Calculated properties

1. orthorhombic Co1 Cu2 Ni3 Sn2 (Fmmm), at 6 GPa: HISS density of electronic states g(E) within roughly 0.2 eV on either side of the Fermi level 0.210 states/eV per atom
2. orthorhombic Au1 Ir2 La2 (Immm): TM density of electronic states g(E) within roughly 0.2 eV on either side of the Fermi level 0.698 states/eV per atom
3. LaNi3Cu2 (Cmmm): LDA density of electronic states g(E) within roughly 0.2 eV on either side of the Fermi level 0.577 states/eV per atom
4. NbMoSi2C4 (P3m1), at 4 GPa: PBEsol+SOC density of electronic states g(E) within roughly 0.2 eV on either side of the Fermi level 0.468 states/eV per atom
5. trigonal As2 Ga1 In2 Sb1 (P3m1), -0.8% uniaxial strain along [0001]: HSE12 density of electronic states g(E) within roughly 0.2 eV on either side of the Fermi level 0.028 states/eV per atom
6. tetragonal Al7 Au1 La2 (P4mm): HSE06 (remark: doubtful: the average over energy may be far from the value at the Fermi level itself, and can even change the other way) density of electronic states g(E) within roughly 0.2 eV on either side of the Fermi level 0.298 states/eV per atom
7. CaRh2GaSi (I4mm): HSE06 density of electronic states g(E) within roughly 0.2 eV on either side of the Fermi level 0.313 states/eV per atom, G_H 59.93 GPa, Young's modulus (Voigt–Reuss–Hill average) 152.7 GPa, elastic stiffness c11 196.1 GPa, elastic stiffness c12 89.35 GPa, elastic stiffness c13 73.94 GPa
8. Au2SnSb2 (R-3m): r²SCAN density of electronic states g(E) within roughly 0.2 eV on either side of the Fermi level 0.450 states/eV per atom
9. cubic In1 Mg1 Sc1 Y1 (F-43m): WC density of electronic states g(E) within roughly 0.2 eV on either side of the Fermi level 0.805 states/eV per atom, mean Fermi velocity ⟨v_F⟩ 2.578 10⁵ m/s
10. LiO8 (C2), -1.6% biaxial strain in the (001) plane: r²SCAN density of electronic states g(E) within roughly 0.2 eV on either side of the Fermi level 0.259 states/eV per atom, E(ε) − E(0) 1.756 meV per atom, mean in-plane stress σ_∥ (positive = tensile) -1.882 GPa
11. trigonal C4 Mo1 Si1 Ti2 (P3m1): TM density of electronic states g(E) within roughly 0.2 eV on either side of the Fermi level 0.329 states/eV per atom
12. tetragonal Cu4 Zn5 (I4/mmm): PBEsol density of electronic states g(E) within roughly 0.2 eV on either side of the Fermi level 0.219 states/eV per atom